Computed values

RPBE on r2SCAN geometries predicts that Mo impurity in hafnium (Hf) (space group P63/mmc, hexagonal) (remark: the same calculation in r2SCAN missed its lab check on differences between solutes) has an activation energy for vacancy-mediated diffusion at equilibrium, referenced to the most stable site of 2.73 eV.
DFT-r2SCAN gives Na impurity in zirconium (Zr) (space group P63/mmc, hexagonal) (remark: this method missed its lab check on differences between solutes) an activation energy for vacancy-mediated diffusion at equilibrium, referenced to the most stable site of 2.85 eV.
DFT-r2SCAN predicts that Ga impurity in tantalum metal (Ta) (space group Im-3m, cubic) (remark: this method missed its lab check on differences between solutes) has an activation energy for vacancy-mediated diffusion at equilibrium, referenced to the most stable site of 3.67 eV.
DFT-r2SCAN predicts that Sb impurity in tungsten (W) (space group Pm-3n, cubic) (remark: this method missed its lab check on differences between solutes) has an activation energy for vacancy-mediated diffusion at equilibrium, referenced to the most stable site of 6.28 eV.
RPBE on r2SCAN geometries gives Cd impurity in niobium metal (Nb) (space group Im-3m, cubic) (remark: the same calculation in r2SCAN missed its lab check on differences between solutes) an activation energy for vacancy-mediated diffusion at equilibrium, referenced to the most stable site of 3.04 eV.
DFT-r2SCAN predicts that W impurity in aluminum (Al) (space group Fm-3m, cubic) (remark: this method missed its lab check on differences between solutes) has an activation energy for vacancy-mediated diffusion at equilibrium, referenced to the most stable site of 3.43 eV.
DFT-r2SCAN gives Rh impurity in osmium (Os) (space group P63/mmc, hexagonal) (remark: this method missed its lab check on differences between solutes) an activation energy for vacancy-mediated diffusion at equilibrium, referenced to the most stable site of 6.30 eV.